According to HSE06, Ga2Al5As7 (No. 8) has a calculated largest E_g near the Fermi energy of 2.092 eV and a calculated energy gap between occupied and unoccupied states of 2.092 eV. According to PBEsol, the Ga_Ge defect in Mg2GeO4 (magnesium orthogermanate) (No. 74) (on 1 of 4 sublattice sites) (remark: doubtful: the moment doesn't fit the electron count, so bands are partly filled on this k-mesh) has a calculated largest E_g near the Fermi energy of 3.098 eV and a calculated energy gap between occupied and unoccupied states of 0.000 eV. In the lab, Mg2GeO4 (spinel, Fd-3m) shows an optical gap of 5.1 eV (film, spectroscopic ellipsometry).